Simulation summary

[HSEsol] sodium tetrafluoroaluminate (110) surface (space group Cmcm), film thickness 10.6 Å: calculated min. direct gap = 8.378 eV